Computed values

Within MACE-MPA-0 (machine-learned potential), selenium (Pm-3m) (remark: doubtful: it includes the strain energy of another functional's geometry) is found to have a total energy with respect to the P3121 structure of 92.61 meV per atom.
Cs<sub>2</sub>PbZnBr<sub>6</sub> (Pmm2) (P = 3 GPa) was studied in BLYP+D3, where its mean atomic volume equals 35.1 Å^3/atom.